{"formula": "bare (100) face of Si0.5Ge0.5 reconstructed into a p(2×2) pattern of tilted dimers", "case": "one impact of a neutral 35 eV Ar atom, incident along the normal, aimed at a point 0.1 Å from the middle of the widest gap between the top atoms, on a line that passes 0.51 Å from Ge 2.9 Å below the top and 1.52 Å from Ge 4.3 Å below the top, slab at 0 K, depths below the host's highest atom, negative above it", "xc": "r2SCAN molecular dynamics", "remark": "one trajectory, not a mean", "instantaneous slab kinetic energy (t = 196.3 fs) [eV]": 4.93, "instantaneous slab kinetic energy (t = 448.3 fs) [eV]": 5.84}
{"formula": "Cu at the Σ5 (310)[001] symmetric tilt boundary in body-centred cubic W", "case": "substituting for W, 1.26 solute atoms per nm²", "xc": "PBEsol with spin–orbit coupling + Landauer transport", "remark": "the same calculation in r2SCAN missed its lab check on pure metals' clean boundaries; may not be converged", "solute contribution to the specific grain boundary resistance [fΩ m²]": 0.19, "resistance–area product (RA) [fΩ m²]": 1.43, "average electron reflection coefficient [%]": 53.6, "G/A (Landauer) [×10¹⁵ S/m²]": 0.3745}